First-principles data

Within HSE06 with spin-orbit coupling where it matters, at 300 K, Zn₄As₈O₇ [P3, #143] (carriers: electrons) is found to have an electron density-of-states effective mass (HSE06) of 1.28 m₀.
Within HSE06 with spin-orbit coupling where it matters, at 300 K, BeGaNS [R3m, #160] is found to have an electron density-of-states effective mass (HSE06) of 0.23 m₀.
Within HSE06 with spin-orbit coupling where it matters, at 300 K, Li₂Ca₄SbAsO₂ [P4/mmm, #123] (carriers: both) is found to have an electron density-of-states effective mass (HSE06) of 0.26 m₀ and a hole density-of-states effective mass (HSE06) of 0.32 m₀.
ordered BaMg₁.₅Cd₀.₅As₂ [P4̄m2, #115] (carriers: both) was studied in HSE06 with spin-orbit coupling where it matters, at 300 K, where its electron density-of-states effective mass (HSE06) equals 0.58 m₀ and its hole density-of-states effective mass (HSE06) equals 1.97 m₀.